{"formula": "wurtzite beryllium oxide", "case": "V_O, total magnetic moment 1 μB for q = +1 and 0 μB for q = 0", "xc": "HISS", "remark": "this method missed its lab check", "E(1+/0) - E_VBM [eV]": 4.85, "E_CBM - E(1+/0) [eV]": 6.00}
{"formula": "monoclinic gallium oxide", "case": "V_O-C_O associate, at O sites with 4 Ga neighbors (average 2.01 Å) and 3 Ga neighbors (average 1.87 Å), spin moment 1 μB in the -1 charge state and 0 μB in the -2 charge state, with the -1 charge state in a metastable structure", "xc": "DD-r²SCAN", "remark": "one charge is never the lowest (negative U)", "E(1-/2-) - E_VBM [eV]": 3.92, "E_CBM - E(1-/2-) [eV]": 1.62}
{"formula": "ordered Mg0.5Zn0.5O", "sg": "Pmc21, No. 26", "case": "N_O, ordered alloy, lattice site 2a, coordination shell Mg ×2, Zn ×2 at avg. 1.98 Å", "xc": "r²SCAN with HSE06 band edges", "remark": "the host's gap may be too narrow; this method missed its lab check", "E(1+/0) - E_VBM [eV]": 0.98, "E_CBM - E(1+/0) [eV]": 2.88, "E(0/1-) - E_VBM [eV]": 2.42, "E_CBM - E(0/1-) [eV]": 1.44}
{"formula": "cuprite cuprous oxide", "case": "C_Cu", "xc": "hybrid DFT (HSE06)", "remark": "spin-orbit coupling matters here, and is left out", "E(1+/1-) - E_VBM [eV]": 0.27, "E_CBM - E(1+/1-) [eV]": 1.76}
{"formula": "C_Te + V_Te (same atomic plane) in a free-standing 2H-MoTe2 ML", "xc": "hybrid DFT (HSE06)", "remark": "the defect holds the carrier little better than the perfect sheet does; such values missed their lab check", "E(1-/2-) - E_VBM [eV]": 1.63, "E_CBM - E(1-/2-) [eV]": -0.06, "CTL (-1/-2) w.r.t. vacuum [eV]": -3.58}
{"formula": "monoclinic ZrO2", "sg": "P21/c", "case": "As on O's site, on the O site with 4 Zr neighbours at a mean 2.21 Å, net spin 0 μB at charge +5 and 1 μB at charge +4, in a metastable form at charge +5", "xc": "HISS", "remark": "it has rearranged away from the named sites; one charge is never the lowest (negative U); an unsure charge correction; this method missed its lab check", "E(5+/4+) - E_VBM [eV]": 2.29, "E_CBM - E(5+/4+) [eV]": 3.85}
{"formula": "ordered Sc0.125Al0.875N", "sg": "Cm, No. 8", "case": "Br_N, ordered-alloy cell, site 2a, Al coordination number 4, mean interatomic distance to these Al atoms 1.94 Å", "xc": "r²SCAN with HSE06 band edges + a polaron self-interaction correction", "remark": "the host's gap may be too narrow", "E(2+/1+) - E_VBM [eV]": 4.54, "E_CBM - E(2+/1+) [eV]": 0.80}
{"formula": "Au adatom defect in free-standing monolayer MoSi2N4", "xc": "rev-vdW-DF2", "remark": "such values missed their lab check", "E(1+/0) - E_VBM [eV]": -0.11, "E_CBM - E(1+/0) [eV]": 1.88, "CTL (+1/0) w.r.t. vacuum [eV]": -5.69, "E(0/1-) - E_VBM [eV]": 0.86, "E_CBM - E(0/1-) [eV]": 0.91, "CTL (0/-1) w.r.t. vacuum [eV]": -4.72}